Simulation summary

With DFT (r2SCAN), we obtain for Y2Co3Al14 (P63/mmc) a spectral reflectance R(λ) at 450 nm of 57 %, a spectral reflectance R(λ) at 550 nm of 57 %, a spectral reflectance R(λ) at 633 nm of 59 % and a spectral reflectance R(λ) at 650 nm of 60 %.
With DFT (r2SCAN), we obtain for monoclinic AgAu$_{4}$Sn (C2/m) a spectral reflectance R(λ) at 450 nm of 67 %, a spectral reflectance R(λ) at 550 nm of 75 %, a spectral reflectance R(λ) at 633 nm of 77 % and a spectral reflectance R(λ) at 650 nm of 78 %.
With r2SCAN+rVV10, we obtain for monoclinic Tl$_{2}$Sn$_{2}$Se$_{3}$ (C2/m) a spectral reflectance R(λ) at 450 nm of 55 %, a spectral reflectance R(λ) at 550 nm of 53 %, a spectral reflectance R(λ) at 633 nm of 49 % and a spectral reflectance R(λ) at 650 nm of 48 %.
With DFT (r2SCAN), we obtain for orthorhombic SrRu$_{2}$GeN (Cmcm) a spectral reflectance R(λ) at 450 nm of 52 %, a spectral reflectance R(λ) at 550 nm of 52 %, a spectral reflectance R(λ) at 633 nm of 52 % and a spectral reflectance R(λ) at 650 nm of 53 %.